First-principles data

* InP (space group F-43m), periodically ordered alloy containing 1 Mg_In per 8 In lattice sites, electrically neutral F-43m cell of In7MgP8, shear loading along [11-2] on (111), fully relaxed apart from the imposed shear: r²SCAN (remark: not checked against measurements; earlier instabilities weren't tested) theoretical shear strength at the first true-stress peak 3.97 GPa, engineering shear strain γ at the ideal shear strength 38.5 %, Δτ_ideal/τ_ideal(pure host) -16.5 %